{"formula": "MgZrCo", "sg": "Cmcm", "case": "under 9 GPa pressure", "xc": "DFT-PBEsol", "frequency of the lowest Γ-point optical mode (negative values denote imaginary frequencies) [cm-1]": 102.2}
{"formula": "RbCsI2O6", "sg": "Pm", "xc": "LAK", "remark": "doubtful: it includes the strain energy of another functional's geometry", "formation energy from the elements [eV/atom]": -1.20}
{"formula": "rock-salt MgSe", "case": "uniaxial [001] strain of +3.6%", "xc": "DFT-PBEsol", "remark": "without LO-TO splitting", "highest Γ-point phonon frequency [cm-1]": 206}
{"formula": "Cd4MgS4Se", "sg": "R3m", "xc": "PET-OMat-S (machine-learned potential)", "formation energy from the elements [eV/atom]": -0.79}
{"formula": "Na3BiS4", "sg": "I-43m", "xc": "DFT-r2SCAN", "formation energy from the elements [eV/atom]": -0.79}
{"formula": "BaGa2PbO6", "sg": "R-3", "xc": "DFT-PBEsol", "formation energy from the elements [eV/atom]": -1.83}
{"formula": "Ba2AgGa", "sg": "R3m", "xc": "DFT-r2SCAN", "average volume per atom [Å³ per atom]": 42.1}
{"formula": "CsBe4P3", "sg": "P4/mmm", "case": "uniaxial [100] strain of -1%", "xc": "DFT-r2SCAN", "lattice parameter c [angstrom]": 10.13, "ρ_calc [g/cc]": 3.202, "mean nearest-neighbour (NN) spacing [angstrom]": 2.356, "distance from beryllium to the closest atom in its first coordination shell [angstrom]": 2.152, "maximum distance from Be to its first-shell neighbors [angstrom]": 2.815, "average transverse strain [%]": 0.132}